First-principles data

Al1 Co2 Ni1 in Fm-3m, ε_[111] = +1.6%, uniaxial; WC; density of states within about 0.2 eV of the Fermi level 0.964 states/eV per atom; mean Fermi velocity 2.180 10⁵ m/s; spin polarisation near the Fermi level -49.55 %; largest spin moment on one atom 0.986 μB
K1 O6 Ru2 Sc1 in P4/mmm, pressurized to 6 GPa; GGA-PBEsol; density of states within about 0.2 eV of the Fermi level 0.575 states/eV per atom
Ag1 Al4 Ni1 in P4/mmm; MN15-L; density of states within about 0.2 eV of the Fermi level 0.355 states/eV per atom
Al1 Fe1 Pt1 in P6<sub>3</sub>/mmc; HSE06 hybrid DFT; density of states within about 0.2 eV of the Fermi level 0.248 states/eV per atom; spin polarisation near the Fermi level -8.61 %; largest spin moment on one atom 3.312 μB
Pd2 Pt1 Zn6 in C2/m; vdW-DF-C09; density of states within about 0.2 eV of the Fermi level 0.248 states/eV per atom
Al5 Co2 Mn1 in I4/mmm; DFT-LDA; density of states within about 0.2 eV of the Fermi level 0.436 states/eV per atom; spin polarisation near the Fermi level 35.61 %; largest spin moment on one atom 1.921 μB
Hf1 Si4 W1 Zr2 in Pmm2, in the HfWTi<sub>2</sub>Si<sub>4</sub> lattice; optB88-vdW; density of states within about 0.2 eV of the Fermi level 0.518 states/eV per atom
As1 S1 Y3 in P2<sub>1</sub>/m, in the Sc<sub>3</sub>AsS lattice; r2SCAN+SOC; density of states within about 0.2 eV of the Fermi level 0.654 states/eV per atom
Au1 Bi1 Sr1 in P-6m2; WC; density of states within about 0.2 eV of the Fermi level 0.297 states/eV per atom; mean Fermi velocity 3.893 10⁵ m/s
Hf1 Se3 Te3 Zr2 in P3m1; HSE06 hybrid DFT; density of states within about 0.2 eV of the Fermi level 0.120 states/eV per atom
W2Mo2CrC5 in Amm2; r2SCAN meta-GGA; density of states within about 0.2 eV of the Fermi level 0.194 states/eV per atom
Ba3 Ga2 Ge2 in Immm; GGA-PBEsol; density of states within about 0.2 eV of the Fermi level 0.452 states/eV per atom